Q: What does scalar-relativistic CCSD(T) give for an isolated system of one neutral vanadium atom and one neutral thallium atom (zero of energy at infinitely separated atoms, lowest electronic state obtained) (remark: not checked against measurements; lacks spin-orbit coupling, which matters here)?
A: The interatomic potential at 1.6 Å is 16.94 eV, the interatomic potential at 1.8 Å is 7.306 eV, the interatomic potential at 2 Å is 2.682 eV, the interatomic potential at 2.2 Å is 0.544 eV and the interatomic potential at 2.4 Å is -0.575 eV.

Q: What does scalar-relativistic r²SCAN give for an isolated system of one neutral barium atom and one neutral lead atom (zero of energy at infinitely separated atoms, lowest electronic state obtained) (remark: not checked against measurements; lacks spin-orbit coupling, which matters here)?
A: The interatomic potential at 1.2 Å is 169.5 eV, the interatomic potential at 1.3 Å is 115.6 eV, the interatomic potential at 1.4 Å is 80.04 eV, the interatomic potential at 1.5 Å is 55.83 eV, the interatomic potential at 1.6 Å is 38.98 eV and the interatomic potential at 1.8 Å is 18.68 eV.